{"compound": "Cs4GaPCl12", "space_group": "R-3m", "method": "DFT (PBEsol)", "D_calc [g/cm^3]": 3.291, "average nearest-neighbour interatomic distance [Å]": 2.517, "lattice parameter along the a axis [Å]": 7.285, "lattice constant c [Å]": 34.84, "mean bond length between the P site and its 6 nearest neighbours [Å]": 2.157}
{"compound": "TiAl3O6", "space_group": "R3, #146", "method": "DFT (PBE)", "D_calc [g/cm^3]": 4.013, "average nearest-neighbour interatomic distance [Å]": 1.893, "lattice parameter along the a axis [Å]": 4.913, "lattice constant c [Å]": 13.35, "mean bond length between the Ti site and its 6 nearest neighbours [Å]": 2.063}
{"compound": "HfTi3MoN5", "space_group": "R3m, #160", "method": "DFT (PBE)", "D_calc [g/cm^3]": 8.001, "average nearest-neighbour interatomic distance [Å]": 2.147, "lattice parameter along the a axis [Å]": 3.059, "lattice constant c [Å]": 37.51, "mean bond length between the Mo site and its 6 nearest neighbours [Å]": 2.186}
{"compound": "ε-FeSi-type nickel monosilicide", "method": "DFT (PBE)", "D_calc [g/cm^3]": 6.250, "average nearest-neighbour interatomic distance [Å]": 2.365, "lattice parameter along the a axis [Å]": 4.518, "mean bond length between the Ni site and its 13 nearest neighbours [Å]": 2.588, "measured": "NiSi (Pnma): density 5.93 g/cm³"}
{"compound": "SnSiC2", "space_group": "P3m1, #156", "system": "P3m1 order with 12% unlike pairs", "method": "DFT (PBEsol)", "D_calc [g/cm^3]": 5.424, "average nearest-neighbour interatomic distance [Å]": 1.984, "lattice parameter along the a axis [Å]": 3.323, "lattice constant c [Å]": 21.88}
{"compound": "Pt2GeSi", "space_group": "P21/m, #11", "method": "DFT (PBE)", "D_calc [g/cm^3]": 12.66, "average nearest-neighbour interatomic distance [Å]": 2.457, "lattice parameter along the a axis [Å]": 5.728, "length of lattice vector b [Å]": 3.682, "lattice constant c [Å]": 6.108, "β (conventional cell) [degrees]": 90.35}
{"compound": "InFeNAs", "space_group": "P3m1", "method": "r2SCAN meta-GGA", "D_calc [g/cm^3]": 6.732, "average nearest-neighbour interatomic distance [Å]": 2.085, "lattice parameter along the a axis [Å]": 2.988, "lattice constant c [Å]": 8.282, "mean bond length between the Fe site and its 3 nearest neighbours [Å]": 1.802}
{"compound": "In2BSb3", "space_group": "P-3m1, #164", "method": "DFT (PBEsol)", "D_calc [g/cm^3]": 7.146, "average nearest-neighbour interatomic distance [Å]": 2.890, "lattice parameter along the a axis [Å]": 3.393, "lattice constant c [Å]": 14.12, "mean bond length between the B site and its 6 nearest neighbours [Å]": 2.420}